Simulation summary

## Al1 In1 O6 Zn3 [R3m]
revPBE results
theoretical minimum direct band gap: 0.571 eV